transition-state theory on rev-vdW-DF2//r2SCAN+rVV10 gives the etch step (*NH)2(*O)SiF + HF(g) + NH3(g) → (*NH)(*O)SiF2···*NH2 + NH3(g) (HF adding across the Si-N back bond, with NH3 as the proton's relay; NH in place of two of the site's O neighbours) on hydroxylated low-cristobalite SiO2(101) with 4.9 non-geminal silanols per nm² (1.63 nm² slab cell) (remark: r2SCAN+rVV10 missed its lab check on barriers; a higher saddle may lie on the way; the products lie above the transition state; the saddle covers only a later part of the step) a log10 of the rate coefficient in s⁻¹ for crossing the activation barrier from the adsorbed state, 25 °C of 2.0, a log10 of the rate coefficient in s⁻¹ for crossing the activation barrier from the adsorbed state, 250 °C of 6.6 and a log10 of the rate coefficient in s⁻¹ for crossing the activation barrier from the adsorbed state, 600 °C of 9.1.
harmonic transition-state theory on optB88-vdW//rev-vdW-DF2 gives the reaction IrCl3* → IrCl2* + Cl* on Si-terminated IrSi(011) (axes b < a < c) precovered with 3.8 N(CH3)2 per nm² (slab cell with a surface area of 1.57 nm²) (remark: the same calculation in rev-vdW-DF2 missed its lab check on clean surfaces' barriers; the layer rearranges into a higher form than its reference, and a lower one may exist; an adsorbed state may be short-lived; it may split as it lands; the saddle has no imaginary mode on a rigid slab; an earlier saddle may be higher; may be too fast, as any rise to the separated fragments isn't counted) a log10 of the forward rate constant in s⁻¹ at 200 °C of 10.7, a log10 of the forward rate constant in s⁻¹ at 300 °C of 11.0 and a log10 of the forward rate constant in s⁻¹ at 400 °C of 11.2.
rev-vdW-DF2//r2SCAN+rVV10 predicts that the reaction SiH3* → SiH2* + H* (decomposition of an adsorbed fragment; the group's H moves to a surface Ge atom that is three or more bonds from its site, and its Si atom bonds to a surface Ge atom that is two bonds from its site) at the two atoms of one dimer (Ge-SiH3 and Ge-H) on otherwise clean Ge(001) surface in its 2×1 reconstruction under −3.0% in-plane strain (in-plane supercell area 2.41 nm²) (remark: not checked against measurements) has a ΔE to the best-site product found of -0.12 eV.
harmonic transition-state theory on optB88-vdW//rev-vdW-DF2 predicts that the reaction Ru(acac)3* → Ru(acac)2* + acac* on Al-terminated RuAl(100) precovered with 2.5 CH3 per nm² (1.61 nm² cell, acac: acetylacetonate) (remark: the same calculation in rev-vdW-DF2 missed its lab check on clean surfaces' barriers; DFT didn't follow the whole path; may be too fast, as any rise to the separated fragments isn't counted) has a log10 of the forward rate constant in s⁻¹ at 200 °C of 10.9, a log10 of the forward rate constant in s⁻¹ at 300 °C of 11.2 and a log10 of the forward rate constant in s⁻¹ at 400 °C of 11.4.
r2SCAN+rVV10 predicts that initially bare 4H-SiC(11-20), after adsorbing 11.2 Cl per nm² (1.07 nm² cell) (remark: a rebuilt layer, which a real surface needn't reach; from a provisional projection) has a mean ICOHP for Cl-Si pairs where the added Cl binds to 1 Si of -7.59 eV and an avg. Cl-Si bond order from ICOBI, added Cl on 1 Si of 0.88.
r2SCAN+rVV10 predicts that a surface Pt atom (bonded to 9 Pt, and to C of the adsorbate; 0.1 Å above the adsorbate-free surface's top heavy atom; one of 5 alike) beside the adsorbed product of the step Co(C5H5)(CO)* → Co(C5H5)* + CO* (earlier: CoCp(CO)2 dissociates at its bond to CO) on clean Pt(111) (coverage = 0.94/nm2) (remark: the program warned about the relaxation's electronic state; the product may have lower forms) has a minimum bond distance r_min(Pt–Pt) of 2.72 angstrom, a largest bond length d(Pt–Pt) of 2.88 angstrom and a Pt–C bond length to the adsorbate of 2.09 angstrom.
ωB97M-V//ωB97X-D3(BJ) gives the reactant complex of the gas-phase ligand exchange Ni(acac)2 + AlH(CH3)2 → NiH(acac) + Al(acac)(CH3)2 (triplet; acac: acetylacetonate) (remark: not checked against measurements; a ground state's spin is unsure) a H − H(separated reactants) at 298 K of -121.0 kJ mol⁻¹.
one-shot HSE06 on r2SCAN+rVV10 orbitals and geometries predicts that an unsupported orthorhombic GeO2(001) film (α-PbO2 type, Pbcn, 4 cation layers) (indexed with a = 4.3 Å, b = 5.3 Å, c = 4.8 Å, no adsorbates) (remark: not checked against measurements) has a surface energy σ (mean of both faces) of 1.2 J m-2 and a total energy minus that of the bulk rutile (P42/mnm) phase of 546.3 meV per cation.
r2SCAN+rVV10 gives lanthanum-doped zinc blende ZnO, 8.33% of cation sites, with vacancy compensation on 4.17% of cation sites (σ = 0, single SQS configuration, Zn42La4O48) (remark: not checked against measurements) a total energy relative to the wurtzite structure of 5.6 meV per formula unit.
HSE06 on r2SCAN geometries gives an Ge atom inserted into amorphous Ta2O5 (charge +4, Fermi level at the gap centre, ⟨lowest-energy site⟩ averaged over the simulation cells) (remark: not checked against measurements; a learned potential made the glass) a dissolution energy with respect to a free Ge atom of -5.82 eV.
HSE06 hybrid DFT predicts that La on Ga's site in ZnInGaO4 (space group R3m) (remark: less sure for a partly filled d or f shell; a charge may not be stable; the carriers may be the host's own; the host's gap may be too narrow) has a (2+/+) charge transition level above the VBM of 0.17 eV and a (2+/+) charge transition level below the CBM of 2.89 eV.
r2SCAN+rVV10 predicts that the reaction Si-O + H2 → Si-H + H-O of one molecule with one Si-O bond in amorphous Hf2Si2O5N2 network (at one 1.63 Å bond picked for a low product, with the attacked Si bonded to 1 O and 3 N, and the leaving O to 1 Si and 2 Hf at angles of 123° and 126° to the bond) (remark: not checked against measurements; a learned potential made the glass; the search is unsure in glasses with a metal) has a ΔE(free molecule + empty glass → pre-reaction complex) of -0.23 eV.
r2SCAN+rVV10//rev-vdW-DF2 predicts that Si3H8 on the Si-terminated (10-12) surface of NbSi2 precovered with 5.2 I/nm² (slab cell with a surface area of 1.53 nm²) (remark: the same calculation in rev-vdW-DF2 missed its lab check on clean surfaces; an adsorbed state may be short-lived; it may split as it lands; it binds differently on the clean surface) has an E_ads − E_ads(clean surface), positive if weaker of 1.05 eV.
BEEF-vdW on rescaled rev-vdW-DF2 geometries predicts that outward sulfur transport at the (111)-oriented palladium surface (areal density 1.7 S atoms/nm², from the strongest binding site no more than 2.15 Å below the surface to the strongest one on it) (remark: not checked against measurements; a host atom moved far off its site) has an overall electronic energy barrier (w/o ZPVE) of 0.39 eV.
GGA-PBEsol gives the Al interstitial in hafnon (HfSiO4) (in the lowest-lying minimum on its diffusion path) (remark: a rival form or path lies close; not checked against measurements) a lowest eigenvalue of the elastic dipole tensor in charge state +1, with the Fermi level at the VBM (positive for lattice expansion) of 14.0 eV, a middle principal elastic dipole moment at charge +1, Fermi level at VBM (sign convention: positive expands the crystal) of 15.8 eV and a maximum eigenvalue of the elastic dipole tensor Pij for q = +1 and EF = E_VBM (positive = expansive) of 22.7 eV.
HSE06 hybrid DFT gives Ca on Hf's site next to interstitial Cu in monoclinic HfO2 (space group P21/c) (in its lowest form at each charge) (remark: not checked against measurements) a (0/-) charge transition level above the VBM of 3.07 eV, a ∂(ε(0/-1) − E_VBM)/∂P of 9 meV/GPa and a pressure coefficient of the (0/-1) transition level relative to the conduction band, as depth below the CBM of -8 meV/GPa.
DD-PBE0 predicts that an O vacancy with one H inside, in amorphous GaZnO (cation ratio Ga:Zn = 5:1) (remark: a learned potential made the glass; not checked against measurements; leaves out levels buried in the valence band) has a standard deviation over sites of the occupied Kohn-Sham defect level, charge -1 of 0.25 eV.
r2SCAN ΔSCF on r2SCAN+rVV10 geometries gives an N atom (bonded to 2 H and C, and to Ir of the surface; donating 2 H bonds to O) of intact adsorbed MeNH2 on Ir(111)-(2×2) with 0.25 ML of O in fcc sites (coverage = 0.98/nm2) (remark: not checked against measurements) a core-level N 1s binding-energy shift (relative to N bonded to 2 H and C in gaseous MeNH2, after adding the adsorbate-free surface's work function) of 0.46 eV, an initial-state part of the N 1s shift (relative to N bonded to 2 H and C in gaseous MeNH2, after adding the adsorbate-free surface's work function) of 3.74 eV and a final-state (screening) part of the N 1s shift (relative to N bonded to 2 H and C in gaseous MeNH2, after adding the adsorbate-free surface's work function) of -3.28 eV.
transition-state theory on r2SCAN+rVV10 gives Fe_1 on Cu(100) (remark: this method missed its lab check on barriers) an adatom hop rate per path along the easy diffusion direction at 25 °C of 2600 s⁻¹, an adatom hop rate per path along the easy diffusion direction at 100 °C of 190000 s⁻¹, an adatom hop rate per path along the easy diffusion direction at 250 °C of 2.4e+07 s⁻¹ and an adatom hop rate per path along the easy diffusion direction at 400 °C of 3.6e+08 s⁻¹.
RPBE//rev-vdW-DF2 gives CH3CH2I(a) → CH2CH2I(a) + H(a) on the Mo(110) surface with a preadsorbed oxygen density of 10.7 atoms/nm² (slab cell with a surface area of 1.12 nm²) (remark: not checked against measurements; the layer rearranges into a higher form than its reference, and a lower one may exist; the layer rearranges into a lower form than its reference; the layer has a lower arrangement that the search missed) a surface reaction energy ΔE, each adsorbate in its own cell of 0.83 eV.
r2SCAN on r2SCAN+rVV10 geometries gives a surface Al atom (bonded to 5 O, and to F of the adsorbate; 0.9 Å below the adsorbate-free surface's top heavy atom) beside intact adsorbed WF6 on bare a-Al2O3 surface (coverage = 0.90/nm2) (remark: one small patch, and a learned potential made the glass; partly dissociated, with a bond stretched by over 18%; at best metastable, as a reacted form is lower) a ground-state QTAIM charge of Al of 2.52 e and an atoms-in-molecules (AIM) charge on Al with the core vacancy present and its charge counted of 3.02 e.
HSE06 hybrid DFT gives the complex formed by Be on the Ga site and a vacancy on the Ga sublattice in wurtzite GaN (space group No. 186) (net spin moment: 2 μB for charge +2, 1 μB for charge +1) (remark: the same atoms are lower as another defect; from an extrapolated curve; such barriers missed their lab check, and real ones can be far lower) an Eb,n (classical, CC diagram, q = +2 before capture) of 1.77 eV.
r2SCAN meta-GGA gives oxygen vacancy in amorphous mixed In–Si oxide, metal ratio In:Si = 14:1 (19 sampled electron trap sites, EF at the CBM) (remark: a learned potential made the glass; not checked against measurements) a proportion of sites with equilibrium charge state +2 of 95 % and a proportion of sites with equilibrium charge state 0 of 5 %.
r2SCAN meta-GGA predicts that vacancy-mediated migration of Ir in TaSi2 (space group No. 180) (occupying the Ta lattice site, associated with a missing Ta atom) (remark: not checked against measurements; an upper bound; a lower path may be missing; activation energies built on it missed their lab check) has an Em (3D) of 6.01 eV and a highest saddle-point energy for solute jumps, relative to the most stable solute–vacancy pair of 4.46 eV.